a LiI(100)/SrCaGe(001) stack, lattice match 2 was studied in r2SCAN+rVV10 with HSE06 band edges, where its valence offset (film less substrate) equals -3.60 eV and its conduction offset (film less substrate) equals 0.512 eV.
Within r2SCAN+rVV10, Tm(0001) grown on Li$_2$ZrF$_6$(10-11), lattice match 2 is found to have a shortest distance across of 2.17 Å and an interface dipole of -0.480 eV.
BaF$_2$(110) grown on InTaO$_4$(110) was studied in r2SCAN+rVV10, where its work of separation equals 0.628 J/m², its shortest distance across equals 2.05 Å and its interface dipole equals -1.58 eV.
Within r2SCAN+rVV10 with HSE06 band edges, a LiBr(100)/NaCl(100) stack is found to have a valence offset (film less substrate) of 1.70 eV and a conduction offset (film less substrate) of 1.15 eV.
Within a dielectric-dependent hybrid + SOC, the CaSnO$_3$/LaScO$_3$ interface, coherently strained to (001)-oriented LaScO$_3$ is found to have a hole barrier from the first layer into the second of -0.688 eV, a calculated first layer's gap of 4.53 eV and a calculated second layer's gap of 6.17 eV.
Within DFT-r2SCAN, the Pt$_2$Ge/GaP(001) interface is found to have an interface energy of 0.499 J/m².
Within r2SCAN+rVV10, Fm-3m LaS(100) on P4/mmm TiAlN2(001) [rock salt (100)] is found to have a work of separation of 1.27 J/m², a shortest distance across of 2.81 Å and a contact potential of 0.440 eV.
Be(0001) grown on MgO(100) was studied in r2SCAN+rVV10, where its shortest distance across equals 1.57 Å and its interface dipole equals 1.48 eV.
Within r2SCAN+rVV10, Ni$_3$C(01-12) grown on tetragonal GeO$_2$(110), lattice match 2 (remark: this method failed a lab check: work of separation) is found to have a work of separation of 1.69 J/m².
Within r2SCAN+rVV10, PbI$_2$(0001) [4H polytype] grown on RbLuS$_2$(0001) is found to have a work of separation of 0.213 J/m², a shortest distance across of 3.65 Å and an interface dipole of 2.08 eV.
the Y$_5$Ge$_3$/Ge(111) interface was studied in DFT-r2SCAN, where its interface energy equals -0.0456 J/m².
a tetragonal GeO$_2$(100)/CsO(010) stack was studied in r2SCAN+rVV10 with HSE06 band edges, where its valence offset (film less substrate) equals -3.07 eV and its conduction offset (film less substrate) equals -2.55 eV.
Within r2SCAN+rVV10, InSe(0001) (P6$_3$/mmc) grown on SrAl$_4$O$_7$(110), lattice match 2 is found to have a work of separation of 0.401 J/m², a shortest distance across of 2.60 Å and an interface dipole of -0.298 eV.
Within r2SCAN+rVV10, MgCl$_2$(0001) grown on InSe(0001) (P-6m2) is found to have a work of separation of 0.178 J/m², a shortest distance across of 3.59 Å and an interface dipole of -0.0561 eV.
R-3m RbSmSe2(10-14) on R-3m RbNdSe2(10-14) was studied in r2SCAN+rVV10, where its work of separation equals 0.909 J/m², its shortest distance across equals 2.94 Å and its interface dipole equals 0.168 eV.
Within r2SCAN+rVV10 with HSE06 band edges, a MgF$_2$(110)/cubic ZnS(110) stack is found to have a valence offset (film less substrate) of -4.68 eV and a conduction offset (film less substrate) of 1.55 eV.